Computed values

Task: estimate the r²SCAN molecular dynamics result for the recoil ejection of Si(OH) from the surface of α-quartz SiO2(10-10) with 7.6 vicinal silanols per nm² (Si(OH) given 26.13 eV along the outward surface normal as one unit, bound by 3 Si-O bonds, Si 1.35 Å beneath the top atom, 1.31 nm² cell, T = 0 K, one MD run, leaving fragment counted as the kicked atoms and any ligands that stayed on them, without those that detached).
Answer: force pulling the departing fragment back at t = 60.38 fs 3.00 eV/Å, force pulling the departing fragment back at t = 92.8 fs -1.00 eV/Å, force pulling the departing fragment back at t = 125.58 fs -0.68 eV/Å and force pulling the departing fragment back at t = 152.47 fs 2.51 eV/Å

Task: estimate the r²SCAN-D4//ωB97X-D3(BJ) result for the gas-phase dissociative ionization e⁻ + B(SMe)3 → B(SMe)2 + SMe⁺ (rearranged) + 2 e⁻ (remark: not checked against measurements).
Answer: thermodynamic threshold (T = 0 K) 11.96 eV

Task: estimate the ωB97X-D3(BJ) result for gaseous Ni(CH3CH2O)Cl.
Answer: permanent dipole moment 3.14 D

Task: estimate the HSE06 on r²SCAN+rVV10 geometries result for polar orthorhombic (Pca21) ZrO2 with Tb on 6.25% of the cation sites and compensating vacancies on 1.56% of the O sites (stress-free, one quasi-random Zr30Tb2O63 cell, uniform polarization reversal with oxygen crossing the cation planes, through Pbcm) (remark: 4f levels left out).
Answer: computed electronic band gap (at the transition state) 4.63 eV

Q: What does ωB97X-D3(BJ) give for the gas-phase protolysis MnCp2 + HCOOH → Mn(HCOO)Cp + CpH (remark: a ground state's spin is unsure)?
A: The entropy change of the reaction at 298 K and 1 bar is 20.3 J/(mol K) and the ZPE contribution to the enthalpy of reaction is -0.8 kJ/mol.

Task: estimate the r²SCAN + T-matrix and Boltzmann transport result for Zn_Si in 4H-carborundum (4H structure, h site of the Si sublattice, defect charge -1, 1 unpaired e⁻, 1 × 10^20 defects per cm³, scattering by free carriers omitted, mean over directions) (remark: this method missed its lab check on dopants that give free carriers; the defect's scattering is probably a little low; leaves out scattering by the defect's spin or reorientation; rough, as its electronic state depends on the k-points).
Answer: κ_L reduction at 300 K 58 % and extra thermal resistivity at T = 300 K 3.2 m K/kW

Q: What does r²SCAN ΔSCF on r²SCAN+rVV10 geometries give for an N atom (in C3H8N; bonded to 2 C, and to 2 Mo of the surface) of reacted Hf(NEtMe)4 (split into C9H24HfN3 (on Mo and O) and C3H8N (on Mo)) on Mo(110) surface with a 1/2 ML (2×1) oxygen overlayer in threefold sites (areal coverage of 0.55 per square nanometer) (remark: its lab check passed, but had no case like this; other products may be lower)?
A: The N 1s BE (vs. E_F, one-point calibration to experiment) is 398.08 eV.

Q: What does DFT (r2SCAN) give for an O atom (bonded to 2 In and 1 Ga; to 3 In and 1 Ga without the defect; 3.10 Å from the defect) at interstitial H (charge -1; as H on metal; nearest metals In at 1.8 Å, In at 2.1 Å, In at 2.8 Å, Ga at 3.1 Å and In at 3.2 Å) in non-crystalline In–Ga–Zn oxide with [In]:[Ga]:[Zn] = 2:1:1 (remark: not checked against measurements; a learned potential made the glass; usually not the lowest form at this charge; without the cell's charged background, about 0.2 eV higher per unit of positive charge; with the core hole its sign may differ)?
A: The initial-state contribution to the O 1s binding energy shift from the average over O atoms in the defect-free film is -0.31 eV and the initial-state chemical shift of the O 1s XPS binding energy from the same atom's defect-free value is -0.26 eV.

Task: estimate the r²SCAN molecular dynamics result for one impact of a neutral 25 eV Ar atom on Si(111)–OH (θ = 0°, aim point 0.1 Å from the topmost Si atom, impact parameters 0.70 Å to H at 2.1 Å above the top and 0.18 Å to O at 1.7 Å above the top, T = 0 K, depth positive below the host's topmost atom and negative above) (remark: one trajectory, not a mean).
Answer: E_kin of the slab at 1.2 fs 0.00 eV, E_kin of the slab at 7.1 fs 0.00 eV, E_kin of the slab at 13 fs 0.10 eV, E_kin of the slab at 20.3 fs 3.64 eV, E_kin of the slab at 21.4 fs 4.71 eV and E_kin of the slab at 44.6 fs 17.80 eV

Q: What does LC-ωPBE-D3(BJ)/SMD//B3LYP-D4 give for aqueous-phase acid hydrolysis by H₃O⁺ of the Si–O linkage in tin silicate modeled as the cluster SiF₃-OSn(OH)₃ (associative pathway, 3 additional explicit waters, etchant concentration 1 mol/L) (remark: this method missed its lab check; includes the metal's uptake of water; the metal may hold too few waters; forms with a further bridge, which can be much lower, were left out)?
A: The ΔG of the reactant complex vs. separated reactants (25 °C) is -27.1 kJ/mol, the relative Gibbs energy of TS1 (Si-O bond forming and H transfer, 25 °C, separated reactants taken as zero) is -6.8 kJ/mol, the free-energy difference at 25 °C (first intermediate, an adduct, minus separated reactants) is -18.0 kJ/mol, the ΔG(IM2) relative to isolated reactants (adduct, T = 25 °C) is -14.9 kJ/mol, the TS3 free energy vs. free reactants (Si-O bond rupture, 25 °C) is 4.7 kJ/mol and the Gibbs free energy change from the separated reactants to the product complex at 25 °C is -13.5 kJ/mol.

Task: estimate the RPBE on rescaled r²SCAN geometries result for a free-standing [21̄1̄0] nanowire (d = 1.91 nm) of molybdenum monophosphide [P6̄m2] (64 atoms per unit cell, composition Mo₃₂P₃₂, T = 300 K, transport along the wire axis) (remark: not checked against measurements).
Answer: Sharvin conductance at a Fermi-level offset of -0.2 eV 14.8 G₀, Sharvin conductance at a Fermi-level offset of -0.1 eV 15.1 G₀, Sharvin conductance at a Fermi-level offset of +0.1 eV 15.7 G₀ and Sharvin conductance at a Fermi-level offset of +0.2 eV 16.5 G₀

Q: What does r²SCAN+rVV10 give for a loss peak (mostly the C-H stretch of CH3 bonded to Ru and Si) in the infrared difference spectrum (after less before, reacting groups only, field normal to the surface, 20 cm-1 line width) of the step SiMe3* → SiMe2* + Me* (earlier: SiMe3(NMe2) dissociates at its bond to NMe2) on bare Ru(0001) (1.0 nm² cell) (remark: such values missed their lab check in r2SCAN+rVV10; the product may have lower forms)?
A: The harmonic normal-mode frequency is 3027 1/cm.

Q: What does hybrid DFT (HSE06) give for the Hf_Al-Zn_Al complex in wurtzite aluminium nitride [P6₃mc] (ground-state configuration in each charge state) (remark: not checked against measurements)?
A: The (0/+1) level relative to the valence band maximum is 0.40 eV, the pressure coefficient of ε(+1/0) − E_V is -2 meV/GPa and the pressure coefficient of E_C − ε(+1/0) is 46 meV/GPa.

Q: What does r²SCAN ΔSCF on r²SCAN+rVV10 geometries give for an O atom (in C4H10AlO; bonded to C and Al) of reacted AlMe2(OiPr) (split into C4H10AlO (on Cu and O) and CH3 (on O)) on Cu₂O(111) (clean surface) (areal coverage of 0.81 per square nanometer) (remark: not checked against measurements; another termination may be more stable; the surface is metastable, as it has a lower form; includes a rearrangement of the slab; other products may be lower)?
A: The chemical shift ΔE_b of the O 1s photoelectron line, taking O attached to C and Al in gas-phase AlMe₂(OiPr) as zero is -0.65 eV, the initial-state part of the O 1s shift (relative to O bonded to C and Al in gaseous AlMe2(OiPr)) is 0.76 eV and the final-state (screening) part of the O 1s shift (relative to O bonded to C and Al in gaseous AlMe2(OiPr)) is -1.41 eV.

Q: What does RPBE//r²SCAN+rVV10 give for the reaction Sb(CH3)3(g) → Sb(CH3)2* + CH3* (dissociative adsorption) at two atoms of one trimer (bare As and bare As) on (2×2) reconstruction of clean InAs(111)B (surface cell area 1.92 nm²) (remark: not checked against measurements; other bonds change too)?
A: The E(product) − E(separated reactants) is 1.17 eV.

Task: estimate the r²SCAN+rVV10 result for a surface Ti atom (bonded to 5 O, and to F of the adsorbate; 0.4 Å below the adsorbate-free surface's top heavy atom; one of 2 alike) beside reacted XeF2 (split into Xe (with no bond to the surface) and 2 × F (on Ti)) on clean anatase TiO₂(101) (areal coverage of 0.86 per square nanometer) (remark: other products may be lower).
Answer: Ti-O bond length (min) 1.81 angstrom, largest bonded Ti–O distance 2.15 angstrom and titanium–fluorine bond distance to the adsorbate 1.77 angstrom

Task: estimate the LAK on r²SCAN geometries result for an H atom (neighbours Zn at 1.58 Å (which has 3 O), Ga at 1.79 Å (4 O); nearest O at 2.34 and 2.59 Å) at an O vacancy holding one H (charge 0; as H on metal; the missing O was bonded to 1 Ga and 3 Zn; nearest metals Zn at 1.8 Å, Ga at 1.9 Å, Zn at 1.9 Å, Zn at 2.0 Å and Zn at 3.7 Å) in amorphous ternary oxide containing gallium and zinc in a mole ratio of 1 to 1 (remark: a learned potential made the glass; it may ionize in a larger cell; this form is never the stable one in HSE06).
Answer: l = 0 component of the spin population in the atom's PAW augmentation sphere 0.023 electrons

Q: What does harmonic transition-state theory on r²SCAN+rVV10//rev-vdW-DF2 give for the reaction Si2H6* + Cl* → SiH3SiH2* + HCl* on Ru/Si-terminated CsCl-type RuSi(110) precovered with 7.2 Cl per nm² (0.97 nm² surface supercell) (remark: the same calculation in rev-vdW-DF2 missed its lab check on clean surfaces' barriers; an adsorbed state may be short-lived; the surface itself rearranges; an adsorbate has partly split; the barrier may be far too high, as the path may not begin at the reactant's lowest pose; the layer rearranges into a higher form than its reference, and a lower one may exist)?
A: The log10 of the reverse rate coefficient in s⁻¹ per surface site at 300 °C, for unit coverages of the reacting species is 4.0.

Task: estimate the RPBE//r²SCAN+rVV10 result for the removal of one surface atom as LaF3(g) on rearranged fluorinated (0001) surface of hexagonal La₂O₃, with F, after uptake of 6.7 HF per nm² (surface unit cell of 1.20 nm²) (remark: not checked against measurements; a rebuilt layer, which a real surface needn't reach; an upper bound).
Answer: removal energy at the easiest site found, with any ligands taken from the surface 2.86 eV

Q: What does LDA + Landauer transport give for Co solute at the fcc Cu Σ3 (112)[11̄0] STGB (substituted for Cu, areal solute concentration 3.19 atoms/nm²) (remark: the same calculation in r2SCAN missed its lab check on pure metals' clean boundaries; the solute hardly binds there; the solute's site lies off the boundary plane; the functionals differ widely on the added resistance; what a magnetic solute adds depends strongly on the functional; may not be converged)?
A: The solute-induced increase in specific grain boundary resistance is 0.252 fΩ m², the AR is 0.354 fΩ m², the average probability of electron reflection is 28.5 % and the Landauer–Büttiker conductance per unit area is 0.8069 ×10¹⁵ S/m².

Q: What does r²SCAN+rVV10//rev-vdW-DF2 give for Al(CH₃)Cl(ads) → Al(CH₃)(ads) + Cl(ads) on Al/Cu-terminated η2-CuAl(001) in the b < c < a axis setting (remark: the same calculation in rev-vdW-DF2 missed its lab check)?
A: The E_a from the adsorbed reactant is 0.64 eV.

Q: What does optB88-vdW on rev-vdW-DF2 geometries give for an ordered monolayer of the carboxylic acid C11H5F17O2 (R-COOH → RCOO* + ½ H2, R = 1H,1H,2H,2H-perfluorodecyl) on bare Ag(111) (3.47 molecules per nm², 1 per cell) (remark: not checked against measurements; noisy by about 0.05 eV)?
A: The work function of the unfunctionalized surface is 4.77 eV.

Task: estimate the RPBE on rescaled r²SCAN geometries result for Ar at a vacancy trap on the Ti sublattice of titanium disilicide [Fddd] (remark: not checked against measurements; the small cell strains the interstitial, raising its energy).
Answer: log₁₀ c_v for 50% Ar trapping at 100 °C (c_v in vacancies per host atom) -40.6, log₁₀ c_v for 50% Ar trapping at 400 °C (c_v in vacancies per host atom) -22.8 and log₁₀ c_v for 50% Ar trapping at 800 °C (c_v in vacancies per host atom) -14.6

Task: estimate the r²SCAN+rVV10 on rescaled rev-vdW-DF2 geometries result for N-terminated ε-TaN(101̄1) slab with P in a subsurface interstitial position (1.2 P atoms/nm², lowest-energy site 2.15–4.3 Å below the surface) (remark: the same calculation in rev-vdW-DF2 missed its lab check on pure metals; a host atom moved far off its site).
Answer: energy of absorption per P atom from PH₃ gas with release of 3/2 H₂ gas (negative if exothermic) 6.75 eV and relative energy (on-surface phosphorus taken as zero) 8.88 eV